Calculated properties

indium gallium oxide (amorphous, 1 In per 1 Ga), O atom (bonded to 1 In and 2 Ga; 2.71 Å from the defect) at an O vacancy holding one H (charge -1; as H on metal; the missing O was bonded to 1 In and 2 Ga; nearest metals Ga at 1.6 Å, Ga at 1.6 Å, In at 2.3 Å, In at 3.4 Å and Ga at 3.6 Å) / HSE06 on r2SCAN geometries (remark: such values missed their lab check; a learned potential made the glass; metals trap two of the electrons, and in HSE06 such forms are almost never as stable as charge +1) / oxygen-17 quadrupolar coupling C_Q: 4.24 MHz
amorphous In-Zn oxide (In:Zn = 1:2), O atom (bonded to 3 In and 2 Zn at 1.95 to 2.48 Å), defect-free, quenched sample 7 / r2SCAN with semicore states (remark: such values missed their lab check; a learned potential made the glass) / oxygen-17 quadrupolar coupling C_Q: 2.16 MHz
a-In–Ga–Zn–O with cation ratio In:Ga:Zn = 2:1:1, O atom (bonded to 3 In and 1 Ga; 2.98 Å from the defect) at an O vacancy holding two H (charge 0; as two H on metals; the missing O was bonded to 3 In; nearest metals In at 1.9 Å, In at 2.1 Å, In at 2.3 Å, In at 3.1 Å and Ga at 3.4 Å) / HSE06 on r2SCAN geometries (remark: such values missed their lab check; a learned potential made the glass) / oxygen-17 quadrupolar coupling C_Q: 1.23 MHz
amorphous In-Ga-Zn oxide (In:Ga:Zn = 1:4:1), O atom (neighbours Ga at 1.85 Å (which has 4 O), Ga at 1.95 Å (5 O), In at 2.10 Å (5 O); 2.66 Å from the defect) at an O vacancy (charge 0; the missing O was bonded to 3 In and 1 Ga; nearest metals Ga at 1.6 Å, In at 1.8 Å, In at 2.6 Å, In at 2.7 Å and Ga at 3.2 Å) / LAK on r2SCAN geometries (remark: such values missed their lab check; a learned potential made the glass) / oxygen-17 quadrupolar coupling C_Q: 2.74 MHz / ηQ: 0.38
indium zinc oxide (amorphous, 1 In per 3 Zn), O atom (bonded to 5 Zn; 2.73 Å from the defect) at an O vacancy with one H 2.5 Å away (charge -1; as H on metal; the missing O was bonded to 1 In and 3 Zn; the metals nearest to the vacant site are Zn at 1.5 Å, Zn at 1.7 Å, In at 2.1 Å, Zn at 2.1 Å and Zn at 3.1 Å) / LAK on r2SCAN geometries (remark: such values missed their lab check; a learned potential made the glass; it may ionize in a larger cell; metals trap two of the electrons, and in HSE06 such forms are almost never as stable as charge +1) / oxygen-17 quadrupolar coupling C_Q: 1.67 MHz
amorphous In-Ga-Zn oxide (In:Ga:Zn = 4:2:3), O atom (bonded to 1 In and 2 Zn; to 2 In and 2 Zn without the defect; 3.04 Å from the defect) at an O vacancy holding one H (charge -1; as H on metal; the missing O was bonded to 3 In and 1 Zn; nearest metals In at 2.0 Å, In at 2.0 Å, Zn at 2.3 Å, In at 2.7 Å and Zn at 3.2 Å) / HSE06 on r2SCAN geometries (remark: such values missed their lab check; a learned potential made the glass; it may ionize in a larger cell; metals trap two of the electrons, and in HSE06 such forms are almost never as stable as charge +1) / oxygen-17 quadrupolar coupling C_Q: 3.40 MHz
a-In–Ga–Zn–O with cation ratio In:Ga:Zn = 3:1:1, O atom (bonded to 3 In; 2.68 Å from the defect) at an O vacancy holding one H (charge +1; as H on metal; the missing O was bonded to 4 In; nearest metals In at 2.1 Å, In at 2.3 Å, In at 2.3 Å, In at 2.5 Å and In at 3.1 Å) / DFT (r2SCAN) (remark: such values missed their lab check; a learned potential made the glass) / oxygen-17 quadrupolar coupling C_Q: 5.86 MHz / ηQ: 0.17
indium zinc oxide (amorphous, 1 In per 1 Zn), O atom (bonded to 4 Zn; to 3 Zn without the defect; 2.62 Å from the defect) at an O vacancy with one H 2.2 Å away (charge -1; as H on metal; the missing O was bonded to 2 In and 1 Zn; the metals nearest to the vacant site are Zn at 1.7 Å, In at 1.7 Å, In at 1.9 Å, Zn at 3.1 Å and Zn at 3.5 Å) / DFT (r2SCAN) (remark: such values missed their lab check; a learned potential made the glass; it may ionize in a larger cell; metals trap two of the electrons, and in HSE06 such forms are almost never as stable as charge +1) / oxygen-17 quadrupolar coupling C_Q: 3.49 MHz / ηQ: 0.84
indium gallium oxide (amorphous, 1 In per 2 Ga), O atom (bonded to 1 In and 2 Ga; 2.96 Å from the defect) at an O vacancy with one H 3.6 Å away (charge -1; as H on metal; the missing O was bonded to 1 In and 2 Ga; the metals nearest to the vacant site are In at 1.5 Å, Ga at 1.7 Å, In at 2.5 Å, Ga at 3.0 Å and Ga at 3.3 Å) / HSE06 on r2SCAN geometries (remark: such values missed their lab check; a learned potential made the glass; metals trap two of the electrons, and in HSE06 such forms are almost never as stable as charge +1) / oxygen-17 quadrupolar coupling C_Q: 5.70 MHz
a-In–Ga–Zn–O with cation ratio In:Ga:Zn = 10:1:1, O atom (bonded to 3 In and 1 Zn; 3.96 Å from the defect) at interstitial H (charge -1; as a hydroxyl; nearest metals Ga at 2.7 Å, Zn at 2.7 Å, In at 2.8 Å, In at 3.0 Å and In at 3.2 Å) / DFT (r2SCAN) (remark: such values missed their lab check; a learned potential made the glass; it may ionize in a larger cell; metals trap two of the electrons, and in HSE06 such forms are almost never as stable as charge +1; includes a lasting rearrangement of the glass) / oxygen-17 quadrupolar coupling C_Q: -1.33 MHz / ηQ: 0.75
amorphous In-Ga-Zn oxide (In:Ga:Zn = 3:2:1), O atom (bonded to 1 In, 1 Ga and 1 Zn; 3.21 Å from the defect) at an O vacancy holding two H (charge +2; as one H on metal and a hydroxyl; the missing O was bonded to 2 In and 2 Ga; nearest metals Ga at 1.7 Å, In at 2.3 Å, In at 2.4 Å, Ga at 2.6 Å and In at 3.5 Å) / LAK on r2SCAN geometries (remark: such values missed their lab check; a learned potential made the glass) / oxygen-17 quadrupolar coupling C_Q: 4.15 MHz
amorphous In-Ga-Zn oxide (In:Ga:Zn = 1:1:4), O atom (bonded to 1 Ga and 2 Zn; 3.65 Å from the defect) at an O vacancy holding two H (charge +2; as one H on metal and a hydroxyl; the missing O was bonded to 2 In and 2 Zn; nearest metals In at 1.9 Å, Zn at 2.1 Å, Zn at 2.2 Å, Ga at 3.1 Å and In at 3.2 Å) / HSE06 on r2SCAN geometries (remark: such values missed their lab check; a learned potential made the glass) / oxygen-17 quadrupolar coupling C_Q: 5.30 MHz
gallium zinc oxide (amorphous, 1 Ga per 1 Zn), O atom (bonded to 1 Ga and 2 Zn at 1.81 to 2.02 Å), quenched sample no. 3, free of defects / r2SCAN with semicore states (remark: such values missed their lab check; a learned potential made the glass) / oxygen-17 quadrupolar coupling C_Q: 3.36 MHz
amorphous In-Ga-Zn oxide (In:Ga:Zn = 5:1:3), O atom (bonded to 1 In, 1 Ga and 2 Zn; 2.49 Å from the defect) at an O vacancy (charge 0; the missing O was bonded to 1 In, 1 Ga and 1 Zn; nearest metals Ga at 1.4 Å, Zn at 1.6 Å, In at 2.1 Å, Zn at 3.3 Å and Zn at 3.4 Å) / DFT (r2SCAN) (remark: such values missed their lab check; a learned potential made the glass) / oxygen-17 quadrupolar coupling C_Q: -2.32 MHz / ηQ: 0.72
indium gallium oxide (amorphous, 1 In per 5 Ga), O atom (bonded to 3 Ga; 2.82 Å from the defect) at an O vacancy (charge +2; the missing O was bonded to 1 In and 2 Ga; nearest metals Ga at 2.2 Å, In at 2.3 Å, Ga at 2.7 Å, Ga at 2.9 Å and Ga at 3.3 Å) / HSE06 on r2SCAN geometries (remark: such values missed their lab check; a learned potential made the glass) / oxygen-17 quadrupolar coupling C_Q: 6.12 MHz
a-In–Ga–Zn–O with cation ratio In:Ga:Zn = 5:1:6, O atom (bonded to 1 In, 1 Ga and 1 Zn; 2.08 Å from the defect) at interstitial H (charge -1; as a hydroxyl; nearest metals In at 2.7 Å, Zn at 2.7 Å, Ga at 2.8 Å, Zn at 2.8 Å and Zn at 3.3 Å) / LAK on r2SCAN geometries (remark: such values missed their lab check; a learned potential made the glass; it may ionize in a larger cell; metals trap two of the electrons, and in HSE06 such forms are almost never as stable as charge +1) / oxygen-17 quadrupolar coupling C_Q: 3.96 MHz
gallium zinc oxide (amorphous, 1 Ga per 2 Zn), O atom (bonded to 2 Ga and 2 Zn; 2.80 Å from the defect) at interstitial H (charge -1; as H on metal; nearest metals Zn at 1.7 Å, Ga at 1.7 Å, Zn at 2.7 Å, Zn at 3.0 Å and Zn at 3.1 Å) / HSE06 on r2SCAN geometries (remark: such values missed their lab check; a learned potential made the glass; usually not the lowest form at this charge) / oxygen-17 quadrupolar coupling C_Q: -2.16 MHz
indium gallium oxide (amorphous, 3 In per 1 Ga), O atom (bonded to 3 In; 3.38 Å from the defect) at an O vacancy holding one H (charge -1; as H on metal; the missing O was bonded to 2 In and 2 Ga; nearest metals Ga at 1.8 Å, In at 2.3 Å, In at 2.6 Å, Ga at 3.4 Å and Ga at 3.5 Å) / DFT (r2SCAN) (remark: such values missed their lab check; a learned potential made the glass; the structure isn't a minimum in HSE06; it may ionize in a larger cell; metals trap two of the electrons, and in HSE06 such forms are almost never as stable as charge +1; includes a lasting rearrangement of the glass) / oxygen-17 quadrupolar coupling C_Q: 4.49 MHz / ηQ: 0.09
a-In–Ga–Zn–O with cation ratio In:Ga:Zn = 1:2:1, O atom (bonded to 2 Ga and 1 Zn at 1.82 to 1.97 Å), quenched sample no. 5, free of defects / r2SCAN with semicore states (remark: such values missed their lab check; a learned potential made the glass; the sign means little, as η is near 1) / oxygen-17 quadrupolar coupling C_Q: -5.39 MHz
indium zinc oxide (amorphous, 2 In per 1 Zn), O atom (bonded to 3 In at 2.07 to 2.17 Å), quenched sample no. 6, free of defects / LAK on r2SCAN geometries (remark: such values missed their lab check; a learned potential made the glass) / oxygen-17 quadrupolar coupling C_Q: 5.33 MHz
a-In–Ga–Zn–O with cation ratio In:Ga:Zn = 4:1:1, O atom (bonded to 4 In; 2.80 Å from the defect) at an O vacancy holding two H (charge 0; as two H on metals; the missing O was bonded to 4 In; nearest metals In at 2.1 Å, In at 2.2 Å, In at 2.3 Å, In at 2.4 Å and Ga at 3.2 Å) / DFT (r2SCAN) (remark: such values missed their lab check; a learned potential made the glass; the sign means little, as η is near 1) / oxygen-17 quadrupolar coupling C_Q: -2.73 MHz / ηQ: 0.98
indium gallium oxide (amorphous, 2 In per 1 Ga), O atom (bonded to 4 In at 2.12 to 2.33 Å), quenched sample no. 8, free of defects / r2SCAN with semicore states (remark: such values missed their lab check; a learned potential made the glass) / oxygen-17 quadrupolar coupling C_Q: 1.91 MHz
amorphous Ga2O3, O atom (bonded to 3 Ga at 1.81 to 1.99 Å), quenched sample no. 8, free of defects / LAK on r2SCAN geometries (remark: such values missed their lab check; a learned potential made the glass) / oxygen-17 quadrupolar coupling C_Q: 3.29 MHz
a-In–Ga–Zn–O with cation ratio In:Ga:Zn = 2:1:3, O atom (bonded to 1 In and 3 Zn; 3.13 Å from the defect) at an O vacancy (charge 0; the missing O was bonded to 3 In and 1 Zn; nearest metals Zn at 1.9 Å, In at 1.9 Å, In at 2.1 Å, In at 2.3 Å and Ga at 3.3 Å) / DFT (r2SCAN) (remark: such values missed their lab check; a learned potential made the glass) / oxygen-17 quadrupolar coupling C_Q: -2.04 MHz / ηQ: 0.11